First-principles data

- formation of GeH(OH)(GeH<sub>3</sub>)<sub>2</sub> and SiH<sub>4</sub> from H<sub>2</sub>O and GeH(GeH<sub>3</sub>)<sub>2</sub>(SiH<sub>3</sub>) in aqueous solution, undissociated species, c = 1 mol/L, pure H2O as implicit solvent only: r²SCAN-D4/SMD//B3LYP-D4 (remark: checked against only a few measurements) Gibbs free energy of reaction at 25 °C 4.3 kJ mol⁻¹
- formation of H<sub>2</sub>O and Si(OH)(SiH<sub>3</sub>)<sub>2</sub>(OSiH<sub>3</sub>) from H<sub>2</sub>O<sub>2</sub> and Si(OH)(SiH<sub>3</sub>)<sub>3</sub> in aqueous solution, undissociated species, c = 1 mol/L, pure H2O as implicit solvent only: DLPNO-CCSD(T)/CBS//B3LYP-D4 plus ωB97M-V/SMD solvation (remark: checked against only a few measurements) Gibbs free energy of reaction at 25 °C -525.8 kJ mol⁻¹